Simulation summary

[r2SCAN+rVV10] polar orthorhombic (Pca21) Hf0.5Zr0.5O2 with Ba on 3.12% of the cation sites and compensating vacancies on 1.56% of the O sites, stress-free, one quasi-random Zr16Hf15BaO63 cell, uniform polarization reversal with the polar and spacer layers swapping roles: mean anion displacement between the two polarization states, relative to the cations = 0.534 Å, effective charge per anion over the polarization reversal path = -1.96 e